First-principles data

PET-OMat-S (machine-learned potential) gives Zr3Ag3Sn2 [P4mm] an elastic constant C44 of 44.57 GPa.